Computed values

Q: What does HSE06 on r²SCAN geometries give for Sb-doped Si3Ge (P-4m2, 1.04% of Si sites substituted, 3.8×10²⁰ cm⁻³) (ordered alloy, periodic neutral dopants, site beside 2 Si and 2 Ge, undoped r2SCAN lattice, site symmetry mm2, no SOC) (remark: not checked against measurements; another form is close in energy, and other methods may prefer it; the sampled k-points may miss some valleys)?
A: The electron Fermi energy referenced to the conduction band edge is 0.301 eV.

Task: estimate the HSE06 ΔSCF on r²SCAN geometries result for a Zn atom (neighbours O at 1.96, 2.03, 2.12 and 2.34 Å; H at 1.72 Å; nearest metal Zn at 2.85 Å; 1.72 Å from the defect) at an O vacancy holding two H (charge 0; as two H on metals; the missing O was bonded to 2 In and 1 Zn; nearest metals Zn at 1.9 Å, In at 2.2 Å, In at 2.4 Å, Zn at 3.2 Å and In at 3.4 Å) in amorphous In-Zn-O with In:Zn = 5:1 (remark: not checked against measurements; a learned potential made the glass; the structure isn't a minimum in HSE06).
Answer: ΔBE(Zn 2p) relative to the Zn mean in the defect-free film 0.54 eV

Q: What does optB86b-vdW on r²SCAN geometries give for nickel interstitial migration in molybdenum phosphide (MoP) [P-6m2, no. 187] (remark: not checked against measurements)?
A: The E_m along [001] is 1.94 eV, the upper bound on the migration barrier for three-dimensional diffusion is 3.29 eV and the formation energy of the highest transition state for Ni migration, referenced to bulk Ni is 4.03 eV.

Q: What does DFT (r2SCAN) give for Cl at a vacancy of Al near Al on Li's site in Al3Li [Pm-3m, no. 221]?
A: The distance from the Cl defect atom to the nearest Al site of the perfect lattice is 0.75 angstrom.

Task: estimate the r²SCAN molecular dynamics result for one impact of a neutral 35 eV Ar atom on a-Si3N4 with F and NH (rearranged structure) (incident along the surface normal, on a trajectory passing 1.77 Å from the H atom 0.7 Å above the top and 1.30 Å from the N atom at the top, substrate at 0 K, depth measured down from the topmost host atom, negative above it) (remark: one trajectory, not a mean; a learned potential made the glass).
Answer: rise in potential energy 30.6 fs into the simulation 16.68 eV, rise in potential energy 45 fs into the simulation 18.66 eV, rise in potential energy 78.8 fs into the simulation 21.24 eV, rise in potential energy 118.1 fs into the simulation 18.05 eV, rise in potential energy 170.9 fs into the simulation 16.56 eV and rise in potential energy 205.9 fs into the simulation 15.53 eV

Q: What does r²SCAN + transition-state theory with a kT/h prefactor give for a regular O atom near the interface of amorphous SiO2 on β-Ga2O3(-201) (0.4 Å into the amorphous SiO2 from interface 1, total charge +1, reaction: O-H → H on another O, sought towards the channel's middle) (remark: one path at one site in one model; the reactants have a lower arrangement; not checked against measurements)?
A: The log10 of the forward rate constant (s⁻¹) from the ZPE-corrected barrier at 125 °C is -0.1 and the log10 of the forward rate constant (s⁻¹) from the ZPE-corrected barrier at 400 °C is 5.4.

Q: What does RPBE//rev-vdW-DF2 give for the elementary step Ir(CH2CHCH2)3* → Ir(CH2CHCH2)2* + CH2CHCH2* on Ir(211) at an O precoverage of 7.7 nm⁻² (surface cell area 1.82 nm²)?
A: The energy barrier for the surface reaction from the adsorbed initial state is 2.36 eV and the E_TS relative to the gas-phase reactant is 2.26 eV.

Task: estimate the DFT-PBEsol result for a random distribution of Sb on the Cu sublattice of copper (Cu) [Fm-3m, no. 225] (12.0 for every 100 atomic sites of the perfect crystal) (remark: the lattice partly rebuilt itself on relaxing; a cell changed shape, which a film might not allow).
Answer: d_min(Sb–Sb) 2.90 angstrom, shortest Sb–Cu distance 2.44 angstrom and d_min(Cu–Cu) 2.33 angstrom